PBEsol, with HSE06's band energies predicts that HfZnN2 (P3m1) (carriers: electrons) (remark: not converged) has an electron mobility along c, where the crystal is tetragonal, trigonal or hexagonal of 13 cm²/(V s).